DFT results

| Formula | Symmetry | Case | Theory | Remark | Isotropic ²⁹Si hyperfine coupling a [MHz] | Axial ²⁹Si hyperfine coupling b (A∥ = a + 2b) [MHz] |
|---|---|---|---|---|---|---|
| diamond cubic silicon | - | O-S pair (O_{i}–S_{Si}), charge +1, spin 1/2, about C1 symmetry, nucleus: Si with 4 Si at 2.35 to 2.36 Å, 3.65 Å from the atom with the most spin | r2SCAN on HSE06 geometries | the isotropic part lacks core polarization | -31.7 | -2.33 |
| 4H-SiC | P63mc | interstitial Fe, 4H polytype, charge 0, spin 1, about C3v symmetry, nucleus: Si with 4 C at 1.81 to 1.89 Å, 3.86 Å from the atom with the most spin, mean of 3 alike | r2SCAN on HSE06 geometries | the isotropic part lacks core polarization | -12.9 | -1.25 |
| β-silicon nitride | - | Cr substituting for Si (CrSi), charge -1, spin 3/2, about Cs symmetry, nucleus: Si with 4 N at 1.70 to 1.75 Å, 3.13 Å from the atom with the most spin, mean of 2 alike | r2SCAN on HSE06 geometries | the isotropic part lacks core polarization | -12.1 | -0.89 |
| low quartz (silica) | - | O-As pair (O_{i}–As_{Si}), charge 0, spin 1/2, about C1 symmetry, nucleus: Si with 4 O at 1.60 to 1.61 Å, 3.57 Å from the atom with the most spin | r2SCAN on HSE06 geometries | the isotropic part lacks core polarization | 2.66 | -0.27 |